We ran r²SCAN on LaY2Ni2B2N3 (No. 139) and found that its electrons per atom (filled shells, La 5d) is 1.6, its band centre from the Fermi level (filled shells, La 5d) is -3.03 eV, its electrons per atom (filled shells, La 4f) is 0.2, its band centre from the Fermi level (filled shells, La 4f) is -2.26 eV, its electrons per atom (filled shells, Y 4d) is 1.6 and its band centre from the Fermi level (filled shells, Y 4d) is -3.39 eV.
We ran r2SCAN+rVV10 on Cs2RbBAs2 (No. 15) and found that its electrons per atom (filled shells, Cs 5p) is 6.0, its band centre from the valence band top (filled shells, Cs 5p) is -9.00 eV, its electrons per atom (filled shells, Rb 4p) is 6.0, its band centre from the valence band top (filled shells, Rb 4p) is -11.93 eV, its electrons per atom (filled shells, B 2p) is 2.5 and its electrons per atom (filled shells, As 4s) is 1.6.
We ran r²SCAN on Y4InSi (No. 11) and found that its electrons per atom (filled shells, Si 3p) is 3.2 and its band centre from the Fermi level (filled shells, Si 3p) is -2.28 eV.
When ZrPdGe (No. 62) is calculated with r²SCAN, the electrons per atom (filled shells, Zr 4d) is 3.0, the band centre from the Fermi level (filled shells, Zr 4d) is -2.36 eV, the electrons per atom (filled shells, Pd 4d) is 9.2, the band centre from the Fermi level (filled shells, Pd 4d) is -3.78 eV, the electrons per atom (filled shells, Ge 4s) is 1.3 and the band centre from the Fermi level (filled shells, Ge 4s) is -9.38 eV.
We ran r²SCAN on Sc4IrPt3 (No. 47) and found that its electrons per atom (filled shells, Sc 3d) is 1.8, its band centre from the Fermi level (filled shells, Sc 3d) is -3.12 eV, its electrons per atom (filled shells, Ir 5d) is 8.1, its band centre from the Fermi level (filled shells, Ir 5d) is -3.02 eV, its electrons per atom (filled shells, Pt 5d) is 9.0 and its band centre from the Fermi level (filled shells, Pt 5d) is -3.86 eV.
When Sr2PdAg3Sn4 (P-4m2) is calculated with r²SCAN, the electrons per atom (filled shells, Pd 4d) is 9.4, the band centre from the Fermi level (filled shells, Pd 4d) is -3.01 eV, the electrons per atom (filled shells, Ag 4d) is 9.8, the band centre from the Fermi level (filled shells, Ag 4d) is -5.31 eV, the electrons per atom (filled shells, Sn 5s) is 1.6 and the band centre from the Fermi level (filled shells, Sn 5s) is -7.37 eV.
We ran r²SCAN on Ba2CdGe2O7 (No. 113) and found that its electrons per atom (filled shells, Ba 5p) is 5.9, its band centre from the valence band top (filled shells, Ba 5p) is -10.09 eV, its electrons per atom (filled shells, Cd 4d) is 10, its band centre from the valence band top (filled shells, Cd 4d) is -5.80 eV, its electrons per atom (filled shells, Ge 4s) is 0.5 and its band centre from the valence band top (filled shells, Ge 4s) is -6.31 eV.
We ran r²SCAN on VRuRhAl (No. 216) and found that its electrons per atom (filled shells, Al 3p) is 2.2 and its band centre from the Fermi level (filled shells, Al 3p) is -4.18 eV.
When Y2Ni3PtAs4 (P-4m2) is calculated with r²SCAN, the electrons per atom (filled shells, As 4s) is 1.6, the band centre from the Fermi level (filled shells, As 4s) is -12.22 eV, the electrons per atom (filled shells, As 4p) is 3.7 and the band centre from the Fermi level (filled shells, As 4p) is -4.74 eV.
We ran r2SCAN+rVV10 on Tl2MnSnTe4 (No. 121) and found that its electrons per atom (filled shells, Tl 6s) is 1.9, its band centre from the valence band top (filled shells, Tl 6s) is -4.91 eV, its electrons per atom (filled shells, Tl 6p) is 1.1, its electrons per atom (filled shells, Mn 3d) is 5.4, its band centre from the valence band top (filled shells, Mn 3d) is -3.18 eV and its electrons per atom (filled shells, Sn 5s) is 1.4.
When NaPr2RuO6 (No. 14) is calculated with r²SCAN, the electrons per atom (filled shells, Pr 5d) is 1.2, the band centre from the valence band top (filled shells, Pr 5d) is -2.99 eV, the electrons per atom (filled shells, Ru 4d) is 5.5, the band centre from the valence band top (filled shells, Ru 4d) is -4.11 eV, the electrons per atom (filled shells, O 2p) is 4.9 and the band centre from the valence band top (filled shells, O 2p) is -2.48 eV.
We ran r²SCAN on Tb2Al3Ge4 (Cmce) and found that its electrons per atom (filled shells, Ge 4p) is 2.9 and its band centre from the Fermi level (filled shells, Ge 4p) is -3.54 eV.
When Ba3Sr3In2Ga (P-62m) is calculated with r²SCAN, the electrons per atom (filled shells, Ba 5p) is 6.0, the band centre from the Fermi level (filled shells, Ba 5p) is -14.18 eV, the electrons per atom (filled shells, In 5s) is 1.7, the band centre from the Fermi level (filled shells, In 5s) is -4.97 eV, the electrons per atom (filled shells, In 5p) is 3.3 and the band centre from the Fermi level (filled shells, In 5p) is -0.89 eV.
When Sr4Ti3NbO12 (No. 229) is calculated with r2SCAN+U, the electrons per atom (filled shells, Ti 3d) is 2.0, the band centre from the Fermi level (filled shells, Ti 3d) is -5.75 eV, the electrons per atom (filled shells, Nb 4d) is 2.7, the band centre from the Fermi level (filled shells, Nb 4d) is -6.84 eV, the electrons per atom (filled shells, O 2p) is 5.1 and the band centre from the Fermi level (filled shells, O 2p) is -5.25 eV.
We ran r2SCAN+rVV10 on LaAg5Te4 (No. 71) and found that its electrons per atom (filled shells, Ag 4d) is 9.9, its band centre from the valence band top (filled shells, Ag 4d) is -4.49 eV, its electrons per atom (filled shells, La 5d) is 1.9, its electrons per atom (filled shells, La 4f) is 0.2, its band centre from the valence band top (filled shells, La 4f) is -1.42 eV and its electrons per atom (filled shells, Te 5s) is 1.8.
We ran r²SCAN on Au2Sb (No. 63) and found that its electrons per atom (filled shells, Au 5d) is 9.7, its band centre from the Fermi level (filled shells, Au 5d) is -4.63 eV, its electrons per atom (filled shells, Sb 5s) is 1.9, its band centre from the Fermi level (filled shells, Sb 5s) is -9.35 eV, its electrons per atom (filled shells, Sb 5p) is 3.3 and its band centre from the Fermi level (filled shells, Sb 5p) is -3.91 eV.
We ran r²SCAN on Na2USiO6 (P42/m) and found that its electrons per atom (filled shells, U 6d) is 1.7, its band centre from the valence band top (filled shells, U 6d) is -3.39 eV, its electrons per atom (filled shells, U 5f) is 2.5, its band centre from the valence band top (filled shells, U 5f) is -1.82 eV, its electrons per atom (filled shells, Si 3p) is 0.9 and its band centre from the valence band top (filled shells, Si 3p) is -3.61 eV.
We ran r²SCAN on URu2Al10 (Cmcm) and found that its electrons per atom (filled shells, U 6d) is 2.9, its band centre from the Fermi level (filled shells, U 6d) is -2.94 eV, its electrons per atom (filled shells, U 5f) is 3.0, its band centre from the Fermi level (filled shells, U 5f) is -0.47 eV, its electrons per atom (filled shells, Ru 4d) is 7.7 and its band centre from the Fermi level (filled shells, Ru 4d) is -2.74 eV.
When YSiO2N (No. 63) is calculated with r²SCAN, the electrons per atom (filled shells, N 2p) is 4.5 and the band centre from the valence band top (filled shells, N 2p) is -2.13 eV.
We ran r2SCAN+rVV10 on Sr3Ag2I8 (No. 12) and found that its electrons per atom (filled shells, Ag 4d) is 9.9, its band centre from the valence band top (filled shells, Ag 4d) is -2.44 eV, its electrons per atom (filled shells, I 5p) is 5.7 and its band centre from the valence band top (filled shells, I 5p) is -1.29 eV.
When SrHf(AsO4)2 (C2/m) is calculated with r²SCAN, the electrons per atom (filled shells, Hf 5d) is 1.7, the band centre from the valence band top (filled shells, Hf 5d) is -3.59 eV, the electrons per atom (filled shells, As 4s) is 0.5, the band centre from the valence band top (filled shells, As 4s) is -8.22 eV, the electrons per atom (filled shells, As 4p) is 1.2 and the band centre from the valence band top (filled shells, As 4p) is -4.56 eV.
We ran r2SCAN+rVV10 on BiInSe2 (R-3m) and found that its electrons per atom (filled shells, Se 4p) is 4.5 and its band centre from the Fermi level (filled shells, Se 4p) is -3.49 eV.
When CuAg4Ga7 (P-3m1) is calculated with r²SCAN, the electrons per atom (filled shells, Cu 3d) is 9.7, the band centre from the Fermi level (filled shells, Cu 3d) is -3.28 eV, the electrons per atom (filled shells, Ag 4d) is 9.8, the band centre from the Fermi level (filled shells, Ag 4d) is -5.38 eV, the electrons per atom (filled shells, Ga 4s) is 1.3 and the band centre from the Fermi level (filled shells, Ga 4s) is -5.91 eV.
We ran r²SCAN on Cs3LuV2O8 (No. 11) and found that its electrons per atom (filled shells, Cs 5p) is 5.9, its band centre from the valence band top (filled shells, Cs 5p) is -6.39 eV, its electrons per atom (filled shells, Lu 5d) is 1.2, its band centre from the valence band top (filled shells, Lu 5d) is -2.44 eV, its electrons per atom (filled shells, Lu 4f) is 14 and its band centre from the valence band top (filled shells, Lu 4f) is -1.50 eV.
When Ba5(O2)(PO4)3 (No. 176) is calculated with r²SCAN, the electrons per atom (filled shells, Ba 5p) is 5.9, the band centre from the valence band top (filled shells, Ba 5p) is -11.28 eV, the electrons per atom (filled shells, P 3p) is 1.1, the band centre from the valence band top (filled shells, P 3p) is -5.50 eV, the electrons per atom (filled shells, O 2p) is 5.0 and the band centre from the valence band top (filled shells, O 2p) is -3.38 eV.
When Sr2YAlCr2O7 (No. 46) is calculated with r2SCAN+U, the electrons per atom (filled shells, O 2p) is 5.2 and the band centre from the valence band top (filled shells, O 2p) is -3.89 eV.
When MnPdAuZn (No. 119) is calculated with r²SCAN, the electrons per atom (filled shells, Mn 3d) is 5.5, the band centre from the Fermi level (filled shells, Mn 3d) is -3.34 eV, the electrons per atom (filled shells, Pd 4d) is 9.5, the band centre from the Fermi level (filled shells, Pd 4d) is -3.37 eV, the electrons per atom (filled shells, Au 5d) is 9.7 and the band centre from the Fermi level (filled shells, Au 5d) is -5.39 eV.
When Ba4SrTe5 (I4/mmm) is calculated with r2SCAN+rVV10, the electrons per atom (filled shells, Ba 5p) is 6.0, the band centre from the valence band top (filled shells, Ba 5p) is -12.52 eV, the electrons per atom (filled shells, Te 5s) is 1.9, the band centre from the valence band top (filled shells, Te 5s) is -9.36 eV, the electrons per atom (filled shells, Te 5p) is 5.4 and the band centre from the valence band top (filled shells, Te 5p) is -1.02 eV.
We ran r²SCAN on Hf2V2GeSi (P4mm) and found that its electrons per atom (filled shells, Hf 5d) is 3.2, its band centre from the Fermi level (filled shells, Hf 5d) is -2.17 eV, its electrons per atom (filled shells, V 3d) is 4.0, its band centre from the Fermi level (filled shells, V 3d) is -1.62 eV, its electrons per atom (filled shells, Ge 4s) is 1.3 and its band centre from the Fermi level (filled shells, Ge 4s) is -9.44 eV.
We ran r²SCAN on Sc6FeGe2 (No. 189) and found that its electrons per atom (filled shells, Sc 3d) is 1.8, its band centre from the Fermi level (filled shells, Sc 3d) is -1.47 eV, its electrons per atom (filled shells, Fe 3d) is 6.8, its band centre from the Fermi level (filled shells, Fe 3d) is -2.45 eV, its electrons per atom (filled shells, Ge 4s) is 1.5 and its band centre from the Fermi level (filled shells, Ge 4s) is -8.55 eV.
When Sr3Pd2Bi3 (Cmcm) is calculated with r2SCAN+rVV10, the electrons per atom (filled shells, Pd 4d) is 9.5, the band centre from the Fermi level (filled shells, Pd 4d) is -2.70 eV, the electrons per atom (filled shells, Bi 6s) is 1.8, the band centre from the Fermi level (filled shells, Bi 6s) is -10.93 eV, the electrons per atom (filled shells, Bi 6p) is 4.1 and the band centre from the Fermi level (filled shells, Bi 6p) is -2.44 eV.
When LaHgO2Br (No. 11) is calculated with r²SCAN, the electrons per atom (filled shells, La 5d) is 1.1, the band centre from the valence band top (filled shells, La 5d) is -2.28 eV, the electrons per atom (filled shells, La 4f) is 0.2, the band centre from the valence band top (filled shells, La 4f) is -1.35 eV, the electrons per atom (filled shells, Hg 5d) is 9.7 and the band centre from the valence band top (filled shells, Hg 5d) is -5.75 eV.